Formula  Symmetry  Case  Method  Result
Rh4Ga13  C2/m  -  revTPSS  net moment 0.0 μB per atom
Cu2ZnSiTe2S2  P1  -  HSE06+D3  energy of formation -0.4 eV per atom
Hf4ZrNbSi4  P4/m  -  r2SCAN meta-GGA  density 9.48 g/cm³; cohesive energy 6.48 eV/atom; states at Fermi level 0.529 per eV per atom
La2Ni4SnSb3(112)  P-4m2  spin-restricted  r2SCAN meta-GGA  work function 4.0 eV
Mg3TiIn8Sn4As16  I-4m2  -  r2SCAN+rVV10  shear modulus 25 GPa; Young's modulus 66 GPa
Bi12SiO20  I23  neutral O vacancy  r2SCAN meta-GGA  change of the net moment by a vacancy 0.00 μB
Ce3Zn4Si4  Immm  -  r2SCAN meta-GGA  energy of formation -0.6 eV per atom
TiOsSi(121)  Ima2  -  r2SCAN meta-GGA  surface energy 2.6 J/m²